First-principles data

r²SCAN+rVV10 predicts that a vertical BN/WSeTe heterostructure of monolayers has an E_b of 16.9 meV/Å², a vertical distance between the layers of 3.68 angstrom and an interface dipole of -0.187 eV. r²SCAN+rVV10 predicts that orthorhombic MgTi2O5(110) on a rhombohedral Al2O3(01-12) substrate has a work of separation per unit area of 1.70 J/m², a minimum interfacial distance of 1.84 angstrom and an interface dipole of -0.595 eV. r²SCAN+rVV10 gives cubic Au(111) on a tetragonal Pd4Se(100) substrate a work of separation per unit area of 2.97 J/m², a minimum interfacial distance of 2.66 angstrom and a contact potential difference of 0.372 eV. HSE06 + spin-orbit coupling predicts that the AlSb/InAs heterojunction on InAs(001) has a ΔE_c (second layer relative to the first layer) of -1.35 eV, a ΔE_v (first layer relative to the second layer) of 0.231 eV, a computed E_g(first layer) of 1.42 eV and a computed E_g(second layer) of 0.300 eV. Experimentally, the interface of AlSb with InAs has a conduction band offset of 1.35 eV (AlSb's edge is the higher, 300 K) and a valence band offset of 0.18 eV (in size, film, strained InAs grown on AlSb, X-ray photoemission spectroscopy).